Simulation summary

RhIrPt2 [Pmm2, No. 25], 193Ir Mössbauer spectrum by DFT (r2SCAN) => Mössbauer quadrupole splitting of iridium 0.37 mm/s, EFG V_zz (Ir) 2.40 ×10²¹ V/m², (V_xx − V_yy)/V_zz at the Ir site 0.07
Hf3Pt2AuZn3 [P-62m, No. 189], 197Au Mössbauer spectrum by DFT (r2SCAN) => Mössbauer quadrupole splitting of gold 2.25 mm/s, EFG V_zz (Au) 21.2 ×10²¹ V/m², (V_xx − V_yy)/V_zz at the Au site 0.00
Y3AuC [Pnma, No. 62], 197Au Mössbauer spectrum by DFT (r2SCAN) => Mössbauer quadrupole splitting of gold -3.56 mm/s, EFG V_zz (Au) -33.4 ×10²¹ V/m², (V_xx − V_yy)/V_zz at the Au site 0.14
CoAu2InO6 [C2/c, No. 15], 197Au Mössbauer spectrum by DFT (r2SCAN) => Mössbauer quadrupole splitting of gold 1.08 mm/s, EFG V_zz (Au) 9.53 ×10²¹ V/m², (V_xx − V_yy)/V_zz at the Au site 0.65
Ba2IrZnN [P4/mmm], 193Ir Mössbauer spectrum by r2SCAN+rVV10 => Mössbauer quadrupole splitting of iridium -8.56 mm/s, EFG V_zz (Ir) -55.5 ×10²¹ V/m², (V_xx − V_yy)/V_zz at the Ir site 0.00
BaAuInGa2 [Imm2, No. 44], 197Au Mössbauer spectrum by DFT (r2SCAN) => Mössbauer quadrupole splitting of gold -0.83 mm/s, EFG V_zz (Au) -7.80 ×10²¹ V/m², (V_xx − V_yy)/V_zz at the Au site 0.13
TiCrIrAl [F-43m], 193Ir Mössbauer spectrum by DFT (r2SCAN) => Mössbauer quadrupole splitting of iridium -0.08 mm/s, (V_xx − V_yy)/V_zz at the Ir site 0.00
RhIrPt6 [P4/mmm, No. 123], 193Ir Mössbauer spectrum by DFT (r2SCAN) => Mössbauer quadrupole splitting of iridium 0.23 mm/s, EFG V_zz (Ir) 1.52 ×10²¹ V/m², (V_xx − V_yy)/V_zz at the Ir site 0.00
Sr3CaAu4 [Im-3m, No. 229], 197Au Mössbauer spectrum by DFT (r2SCAN) => Mössbauer quadrupole splitting of gold -0.73 mm/s, EFG V_zz (Au) -6.86 ×10²¹ V/m², (V_xx − V_yy)/V_zz at the Au site 0.00
CaRhIrP2 [P3_221, No. 154], 193Ir Mössbauer spectrum by DFT (r2SCAN) => Mössbauer quadrupole splitting of iridium 2.34 mm/s, EFG V_zz (Ir) 14.6 ×10²¹ V/m², (V_xx − V_yy)/V_zz at the Ir site 0.51
Ir2Cu3 [R-3m, No. 166], 193Ir Mössbauer spectrum by DFT (r2SCAN) => Mössbauer quadrupole splitting of iridium 0.69 mm/s, EFG V_zz (Ir) 4.48 ×10²¹ V/m², (V_xx − V_yy)/V_zz at the Ir site 0.00
Na2CuAuBr6 [P1, No. 1], 197Au Mössbauer spectrum by r2SCAN+rVV10 => Mössbauer quadrupole splitting of gold -0.32 mm/s, EFG V_zz (Au) -2.71 ×10²¹ V/m², (V_xx − V_yy)/V_zz at the Au site 0.81
IrCuSn4 [I41/amd], 193Ir Mössbauer spectrum by DFT (r2SCAN) => Mössbauer quadrupole splitting of iridium -0.21 mm/s, EFG V_zz (Ir) -1.35 ×10²¹ V/m², (V_xx − V_yy)/V_zz at the Ir site 0.00
Sc4AuAl3 [P4/mmm, No. 123], 197Au Mössbauer spectrum by DFT (r2SCAN) => Mössbauer quadrupole splitting of gold -0.54 mm/s, EFG V_zz (Au) -5.10 ×10²¹ V/m², (V_xx − V_yy)/V_zz at the Au site 0.00
LaIrCuZn [R3m, No. 160], 193Ir Mössbauer spectrum by DFT (r2SCAN) => Mössbauer quadrupole splitting of iridium 3.97 mm/s, EFG V_zz (Ir) 25.8 ×10²¹ V/m², (V_xx − V_yy)/V_zz at the Ir site 0.00
TaPdAu [Imm2, No. 44], 197Au Mössbauer spectrum by DFT (r2SCAN) => Mössbauer quadrupole splitting of gold 0.63 mm/s, EFG V_zz (Au) 5.86 ×10²¹ V/m², (V_xx − V_yy)/V_zz at the Au site 0.26
La3IrSn3Ge2 [P-62m, No. 189], 193Ir Mössbauer spectrum by DFT (r2SCAN) => Mössbauer quadrupole splitting of iridium 0.91 mm/s, EFG V_zz (Ir) 5.91 ×10²¹ V/m², (V_xx − V_yy)/V_zz at the Ir site 0.00
Nb8Au [I4/mmm, No. 139], 197Au Mössbauer spectrum by DFT (r2SCAN) => Mössbauer quadrupole splitting of gold 1.49 mm/s, EFG V_zz (Au) 14.1 ×10²¹ V/m², (V_xx − V_yy)/V_zz at the Au site 0.00
Pt9AuGa2 [P4/mmm], 197Au Mössbauer spectrum by DFT (r2SCAN) => Mössbauer quadrupole splitting of gold 0.22 mm/s, EFG V_zz (Au) 2.03 ×10²¹ V/m², (V_xx − V_yy)/V_zz at the Au site 0.00
Sc4Pd2AuGa [R-3m], 197Au Mössbauer spectrum by DFT (r2SCAN) => Mössbauer quadrupole splitting of gold 0.02 mm/s, EFG V_zz (Au) 0.181 ×10²¹ V/m², (V_xx − V_yy)/V_zz at the Au site 0.00
TiIr3B4 [P6_3/m, No. 176], 193Ir Mössbauer spectrum by DFT (r2SCAN) => Mössbauer quadrupole splitting of iridium 1.96 mm/s, EFG V_zz (Ir) 11.1 ×10²¹ V/m², (V_xx − V_yy)/V_zz at the Ir site 0.97
TlHgAuS2 [P2/c], 197Au Mössbauer spectrum by r2SCAN+rVV10 => Mössbauer quadrupole splitting of gold -5.83 mm/s, EFG V_zz (Au) -54.8 ×10²¹ V/m², (V_xx − V_yy)/V_zz at the Au site 0.12
Y2AuTe [Cmcm], 197Au Mössbauer spectrum by r2SCAN+rVV10 => Mössbauer quadrupole splitting of gold 1.82 mm/s, EFG V_zz (Au) 16.3 ×10²¹ V/m², (V_xx − V_yy)/V_zz at the Au site 0.57
Ce2RhIr [P2_1/m, No. 11], 193Ir Mössbauer spectrum by DFT (r2SCAN) => Mössbauer quadrupole splitting of iridium -4.85 mm/s, EFG V_zz (Ir) -30.6 ×10²¹ V/m², (V_xx − V_yy)/V_zz at the Ir site 0.40
Zr2AuGa [P4/mmm], 197Au Mössbauer spectrum by DFT (r2SCAN) => Mössbauer quadrupole splitting of gold -1.45 mm/s, EFG V_zz (Au) -13.7 ×10²¹ V/m², (V_xx − V_yy)/V_zz at the Au site 0.00
SrAuNpTe3 [Cmcm, No. 63], 197Au Mössbauer spectrum by r2SCAN+rVV10 => Mössbauer quadrupole splitting of gold -0.83 mm/s, EFG V_zz (Au) -6.86 ×10²¹ V/m², (V_xx − V_yy)/V_zz at the Au site 0.94
Y4IrPd2 [R-3m, No. 166], 193Ir Mössbauer spectrum by DFT (r2SCAN) => Mössbauer quadrupole splitting of iridium 0.50 mm/s, EFG V_zz (Ir) 3.21 ×10²¹ V/m², (V_xx − V_yy)/V_zz at the Ir site 0.00
Fe3Ir [R-3m, No. 166], 193Ir Mössbauer spectrum by DFT (r2SCAN) => Mössbauer quadrupole splitting of iridium -0.77 mm/s, EFG V_zz (Ir) -4.99 ×10²¹ V/m², (V_xx − V_yy)/V_zz at the Ir site 0.00
SrYAuTe3 [Pnma, No. 62], 197Au Mössbauer spectrum by r2SCAN+rVV10 => Mössbauer quadrupole splitting of gold -0.78 mm/s, EFG V_zz (Au) -7.24 ×10²¹ V/m², (V_xx − V_yy)/V_zz at the Au site 0.25
RhIr2 [Immm], 193Ir Mössbauer spectrum by DFT (r2SCAN) => Mössbauer quadrupole splitting of iridium -0.33 mm/s, EFG V_zz (Ir) -2.16 ×10²¹ V/m², (V_xx − V_yy)/V_zz at the Ir site 0.13
RbAuBr2 [R-3m, No. 166], 197Au Mössbauer spectrum by r2SCAN+rVV10 => Mössbauer quadrupole splitting of gold -3.94 mm/s, EFG V_zz (Au) -37.2 ×10²¹ V/m², (V_xx − V_yy)/V_zz at the Au site 0.00
BaSrAu [Pbca, No. 61], 197Au Mössbauer spectrum by DFT (r2SCAN) => Mössbauer quadrupole splitting of gold -0.89 mm/s, EFG V_zz (Au) -8.00 ×10²¹ V/m², (V_xx − V_yy)/V_zz at the Au site 0.52